Calculated properties

Formula & Method & High-frequency dielectric constant & Static dielectric constant ε$_0$ \\
\hline
amorphous Sb32Se68 & r2SCAN+rVV10 & 9.62 & 21.0 \\